perturbation theory (r2SCAN) predicts that Li2MgGeTe4 (space group I-4, tetragonal) has an electronic permittivity, as AMSET was given it of 6.1.
perturbation theory (r2SCAN) gives Ba5(BO3)3(CN) (space group C2221, orthorhombic) an electronic permittivity, as AMSET was given it of 3.1.
perturbation theory (r2SCAN) predicts that CaGeSe2 (space group Pm) has an electronic permittivity, as AMSET was given it of 10.8.
perturbation theory (r2SCAN) gives NaBeSb (space group P63/mmc, hexagonal) (temperature: 900, bands: hse06, carriers: electrons, doping: 19) an electronic permittivity, as AMSET was given it of 8.6.
perturbation theory (r2SCAN) gives Zn2BeO3 (space group Cmc21, orthorhombic) (temperature: 600, bands: hse06, carriers: electrons, doping: 19) an electronic permittivity, as AMSET was given it of 3.7.
perturbation theory (r2SCAN+U) predicts that TiSnO4 (space group Cmmm, orthorhombic) has an electronic permittivity, as AMSET was given it of 5.1.
perturbation theory (r2SCAN) predicts that Zn2TaN3 (space group Cmc21, orthorhombic) has an electronic permittivity, as AMSET was given it of 6.4.
perturbation theory (r2SCAN) predicts that orthorhombic BiTaO4 (temperature: 600, bands: hse06, carriers: electrons, doping: 19) has an electronic permittivity, as AMSET was given it of 5.4.